- elementary step cyclo[C(C(C)(CH3))CCC(CH)CHCH]* + O* -> cyclo[C(C(C)(CH3))CCC(C)CHCH]* + OH* on the Ru(0001) surface: rev-vdW-DF2 (remark: not checked against measurements) reaction energy (each species adsorbed separately) 0.68 eV
- bixbyite In2O3 (space group Ia-3), Zn_In defect, charge 0, spin 1/2, on the In site with 6 O at a mean 2.19 Å, about C2 symmetry, nucleus: In with 6 O at 2.12 to 2.24 Å, 4.93 Å from the atom with the most spin, mean of 2 alike: DD-PBE0 on HSE06 geometries (remark: a lower, rearranged state exists; the isotropic part lacks core polarization) isotropic ¹¹⁵In hyperfine coupling a -15.2 MHz, axial ¹¹⁵In hyperfine coupling b (A∥ = a + 2b) 0.57 MHz
- zinc-blende SiGe, Si_i defect, ordered alloy, charge state 0: r2SCAN (remark: leaves out electrons in basins with no nucleus) Bader charge of Ge (one atom 4.3 Å from the defect's centre) -0.34 e, Bader charge of Ge (one atom 4.7 Å from the defect's centre) -0.33 e, Bader charge of Ge (mean over 2 atoms 6.4 Å from the defect's centre) -0.39 e
- non-crystalline Si3N4 with 4.3 surface NH2 and 4.3 surface NH per square nanometer, tetrakis(dimethylamido)hafnium adsorbed on a full inhibitor layer of hexafluoroacetylacetone (enol) (bound by Hhfac + NH2* → C5HO2F6* + NH3; 1.7 per nm²), 1.16 nm² supercell: HSE06-D3(BJ)//r²SCAN+rVV10 (remark: not checked against measurements; one patch of a glass that a learned potential made; the slab has a lower form) molecular adsorption energy (negative if bound) -0.59 eV
- monoanion [Fe(OH)4]⁻ in water solution, tetrahedral, sextet: ωB97M-V/SMD//B3LYP-D4 with no outer waters intrinsic atomic orbital charge on Fe 1.82 e, mean intrinsic atomic orbital charge per hydroxide ligand -0.70 e, intrinsic atomic orbital charge on the most positive H 0.387 e, spin population on Fe 4.21
- fluorinated rutile SnO2(110), with 4.7 terminal F and 4.7 bridging F per nm², 1.29 nm² cell: HSE06//r²SCAN+rVV10 (remark: sensitive to the slab's thickness) highest occupied level of the slab's upper half (relative to vacuum) -10.94 eV, lowest unoccupied level of the slab's upper half (relative to vacuum) -7.65 eV
- InGaZnO4 (amorphous, quench rate = 270 K/ps), In atom (bonded to 6 O; 3.47 Å from the defect) at interstitial H (charge -1; as a hydroxyl; nearest metals Ga at 2.2 Å, In at 2.6 Å, In at 2.6 Å, Zn at 2.9 Å and In at 3.4 Å): r2SCAN (remark: not checked against measurements; a learned potential made the glass; it may ionize in a larger cell; metals trap two of the electrons, and in HSE06 such forms are almost never as stable as charge +1; without the cell's charged background, about 0.2 eV higher per unit of positive charge; with the core hole its sign may differ) initial-state In 1s binding-energy shift (relative to its element's mean in the defect-free film) -0.30 eV, initial-state In 1s binding-energy shift (relative to the same atom without the defect) -0.05 eV
- amorphous indium gallium zinc oxide with an atomic ratio of In:Ga:Zn = 1:4:1, O atom (neighbours Ga at 1.86 Å (which has 5 O), Ga at 2.05 Å (5 O), In at 2.13 Å (5 O); 1.92 Å from the defect) at an O vacancy (charge +2; the missing O was bonded to 3 Ga; nearest metals Ga at 1.8 Å, Ga at 2.1 Å, Ga at 2.3 Å, In at 2.8 Å and Ga at 3.3 Å): LAK on r²SCAN geometries (remark: such values missed their lab check; a learned potential made the glass; includes a lasting rearrangement of the glass) quadrupole coupling C_Q of ¹⁷O 4.21 MHz, field-gradient asymmetry η 0.72
- rhombohedral Al5Mo (space group R-3c), N_i defect: RPBE (remark: not checked against measurements) formation energy relative to that of N's most stable site (extreme Al-rich limit, where a native defect costs no energy) 0.00 eV, formation energy relative to that of N's most stable site (extreme Mo-rich limit, where a native defect costs no energy) 0.00 eV, formation energy relative to that of N's most stable site (chemical potentials midway between their two extremes) 0.00 eV
- bare cubic TaN(100), distorted, methoxo(methyl)bis(methylcyclopentadienyl)hafnium adsorbed, 1.54 nm² supercell, gas pressure 10 Pa: transition-state theory on rev-vdW-DF2//r²SCAN+rVV10 (remark: not checked against measurements; a structure isn't fully relaxed; its electronic state is in doubt; the ideal slab's distortion is peculiar to this cell) log10 of the equilibrium fractional coverage by the intact molecule, ignoring reactions (250 °C) -1.0
- the reaction Rh(EtCp)(CO)2(g) → Rh(s) + 23/4 C(s) + CO2(g) + 9/4 CH4(g): rev-vdW-DF2 (remark: this method missed its lab check, putting depositions too far uphill) electronic reaction energy -3.59 eV, reaction free energy with each gas at 1 bar (200 °C) -4.76 eV, reaction free energy with each gas at 1 bar (300 °C) -4.98 eV, reaction free energy with each gas at 1 bar (400 °C) -5.18 eV
- the gas-phase dissociation Sn(OH)(Me-amd)⁺ → Sn(OH) + Me-amd⁺ (rearranged), Me-amd: N,N'-dimethylacetamidinato: ωB97M-V//ωB97X-D3(BJ) (remark: not checked against measurements) dissociation energy at 0 K 4.23 eV
- hydroxylated α-Al2O3(0001) termination with 15.3 μ-OH/nm², O atom (in F4HMoO; bonded to H and Mo; accepting 2 H bonds from O) of the adsorbed product of the step O-MoF5* + H2O → O-MoF4(OH)* + HF (earlier: MoF6 binds at O-H and loses F as HF), adsorbate coverage of 0.73 per nm²: r²SCAN ΔSCF on r²SCAN+rVV10 geometries (remark: its lab check passed, but had no case like this; the product may have lower forms; less sure, as electrons probably drifted into a level that the hole pulls down) core-level O 1s binding energy (from the vacuum level of the adsorbate-free surface, calibrated to one measured line) 536.90 eV, core-level O 1s binding-energy shift (relative to the substrate's own line) 2.66 eV, final-state (screening) part of the O 1s shift (relative to the substrate's own line) 0.05 eV
- the intermediate in the aqueous cleavage of the Y-O bond of Y(OH)2(H2O)-OY(OH)2(H2O) (a cluster model of Y2O3) by F⁻, 3 further explicit waters, etchant at 1 mol/L, a path on which the metal first binds the new group; at this point: with the bond whole and a new group other than water on the metal: B3LYP-D4/C-PCM Y-O distance (bond to the leaving group) 2.319 Å, Y-F distance (new bond) 2.138 Å, angle between the new bond and the bond to the leaving group 93 degrees
- amorphous SiO2 with 4.1 OH per 100 Å² of surface, (cyclopentadienyl)tris(dimethylamido)hafnium adsorbed on a full inhibitor layer of acetic acid (bound by AcOH + OH* → C2H3O2* + H2O; 3.4 per nm²), less one molecule per cell,, 1.45 nm² supercell: HSE06-D3(BJ)//r²SCAN+rVV10 (remark: not checked against measurements; one patch of a glass that a learned potential made; the slab has a lower form) molecular adsorption energy (negative if bound) -0.97 eV
- surface decomposition of SiI4* to SiI3* + I* on the Si termination of tetragonal-phase MoSi2(112): harmonic transition-state theory on optB88-vdW//rev-vdW-DF2 (remark: the same calculation in rev-vdW-DF2 missed its lab check on barriers; an adsorbate has partly split; the saddle is mainly another motion than the bond's breaking) log10 of the forward rate constant in s⁻¹ (200 °C) 5.8, log10 of the forward rate constant in s⁻¹ (300 °C) 7.0, log10 of the forward rate constant in s⁻¹ (400 °C) 7.8
- fragmentation of gaseous Ni(OAc) into Ni⁻ and OAc upon electron attachment: PBE0-D3(BJ)//ωB97X-D3(BJ) (remark: not checked against measurements) thermochemical threshold energy at 0 K 2.73 eV
- t-phase (P42/nmc) ZrO2 with La and Al dopants on 3.12% and 3.12% of the cation sites and compensating vacancies on 1.56% of the O sublattice, unstressed, disorder represented by a single Zr30LaAlO63 quasirandom cell: r²SCAN+rVV10 effective coordination number of La 7.7, mean bond length of La 2.444 Å, effective coordination number of Zr 6.6, mean bond length of Zr 2.149 Å, effective coordination number of Al 4.0, mean bond length of Al 1.818 Å
- (Zn, Si) co-doped layered hexagonal AlN with 8.33% Zn and 8.33% Si on the cation sites, layers held flat, wz (0001) in-plane lattice, ε∥ = -1%, 1 SQS, Al40Zn4Si4N48: HSE06 on r²SCAN+rVV10 geometries (remark: this method missed its lab check) theoretical band gap (counting any defect levels) 4.5 eV
- one W atom on free-standing monolayer 1H-WSe2 with two neighbouring Se vacancies in the upper face: r²SCAN+rVV10 (remark: not checked against measurements; from below, a trap on the path costs more to leave; leaving the opening costs more) barrier to pass through the sheet from where it lands (from above) 1.69 eV, barrier to pass through the sheet from where it lands (from below) 0.06 eV
- clean W(110), bis(ethylcyclopentadienyl)ruthenium adsorbed on a full inhibitor layer of 3-hexyne (bound by hexyne → C6H9* + ½ H2; 3.4 per nm²), 1.48 nm² supercell: rev-vdW-DF2//r²SCAN+rVV10 (remark: not checked against measurements) molecular adsorption energy (negative if bound) -0.67 eV
- single ruthenium adatom on suspended monolayer MoTe2 (1H polytype) without defects: rev-vdW-DF2 on r²SCAN+rVV10 geometries (remark: not checked against measurements) barrier to pass through the sheet from its deepest site 2.31 eV
- TiO2 anatase, epitaxial (001) film at 0% misfit strain, I41/amd symmetry, undistorted anatase axes with a ≤ b, single-domain state at 0 K, strain held fixed: r²SCAN+rVV10 with PBEsol's Born charges and ε∞ (remark: this method missed its lab check) mean static permittivity 47.7, static permittivity normal to the film 27.8, static permittivity along a 57.7, static permittivity along b 57.7, static permittivity along c 27.8
- orthorhombic ScOsB2 (space group Pnma), relaxed using the r2SCAN functional, b the shortest axis and c the longest: PBEsol ballistic conductance per area (across the (001) plane) 0.239 ×10¹⁵ S/m², ballistic conductance per area (across the (100) plane) 0.284 ×10¹⁵ S/m², ballistic conductance per area (across the (010) plane) 0.246 ×10¹⁵ S/m², ballistic conductance per area (across the (110) plane) 0.273 ×10¹⁵ S/m², ballistic conductance per area (across the (101) plane) 0.258 ×10¹⁵ S/m², ballistic conductance per area (across the (011) plane) 0.241 ×10¹⁵ S/m²